Task: estimate the r²SCAN+SOC result for HfTiGe in P31m.
Answer: density of states within about 0.4 eV of the Fermi level 0.577 states/eV per atom

Q: What does HSE06 hybrid DFT give for neutral Pd_{Pt} in CrRhPtPd in Pm (simulation box of 32 atoms)?
A: The density of states within about 0.4 eV of the Fermi level is 0.534 states/eV per atom, the net spin moment of the cell is 0.000 μB and the largest spin moment on one atom is 3.230 μB.

Q: What does HSE06 hybrid DFT give for Ti5Mo5Ge3Si3 in Cm?
A: The density of states within about 0.4 eV of the Fermi level is 0.400 states/eV per atom.

Q: What does r²SCAN+SOC give for Si_{Sb} (next to 1 Au, 2 Pt and 1 Sb) in Pt3AuSb8 in R-3 (1 in every 16 substituted)?
A: The density of states within about 0.4 eV of the Fermi level is 0.231 states/eV per atom.

Q: What does r²SCAN-L give for Ag4Sc4CdIn3Al4 in Immm?
A: The density of states within about 0.4 eV of the Fermi level is 0.575 states/eV per atom.

Q: What does GGA-PBEsol give for Zr_{Sc} in Sc2Se in P6_3/mmc (1 in every 16 substituted)?
A: The density of states within about 0.4 eV of the Fermi level is 1.242 states/eV per atom.

Q: What does DFT-LDA give for Zr8Al4CN3 in P-3m1?
A: The density of states within about 0.4 eV of the Fermi level is 0.379 states/eV per atom.

Q: What does r2SCAN meta-GGA give for D022 MoNi3?
A: The density of states within about 0.4 eV of the Fermi level is 0.747 states/eV per atom.

Task: estimate the GGA-PBEsol result for Pd substituting for Cu (site 2 of 3) in η2-AlCu in C2/m (1 in 15).
Answer: density of states within about 0.4 eV of the Fermi level 0.202 states/eV per atom

Task: estimate the r²SCAN+rVV10 result for Hf3ZrTi2N4 in Cm.
Answer: density of states within about 0.4 eV of the Fermi level 0.408 states/eV per atom

Task: estimate the HSE06 hybrid DFT result for SnSi3CGe3 in Pm.
Answer: density of states within about 0.4 eV of the Fermi level 0.041 states/eV per atom

Task: estimate the HSE06 hybrid DFT result for Si_{Al} (next to 8 Al and 4 Zr) in ZrTi2Al5 in I4/mmm (1 in every 25 substituted).
Answer: density of states within about 0.4 eV of the Fermi level 0.364 states/eV per atom